1. NdSF in P4/nmm, (100) surface, 5.8 Å film: r²SCAN (remark: doubtful: the cell isn't fully relaxed) net magnetic moment 1.00 μB/atom
2. ordered Rb0.5K0.5MnCl3 in Cmmm, no. 65: PET-OMat-S (machine-learned potential) formation energy -1.62 eV/atom
3. Ca9Mg9Pd17AuSi18 in R3m, no. 160: BEEF-vdW density of states within about 0.4 eV of the Fermi level 0.415 states/eV per atom
4. MgScRhIn3 in Pmma, no. 51: HISS density of states within about 0.4 eV of the Fermi level 0.205 states/eV per atom
5. CaMg2Rh in Pnma, no. 62: r2SCAN+SOC (remark: doubtful: it includes the strain energy of another functional's geometry) formation energy -0.38 eV/atom
6. (10-10) NbV5 surface in P-3m1, no. 164, 7.4 Å film: r²SCAN density of states within about 0.2 eV of the Fermi level 1.488 states/eV per atom
7. (100) ThCrS3 surface in Pnma, no. 62, 14.2 Å film: HSE (remark: not the ground state; doubtful) ionization energy 4.58 eV
8. (001) CaZnO2 surface in Pnma, no. 62, 5.3 Å film: HSE calculated smallest direct gap 4.070 eV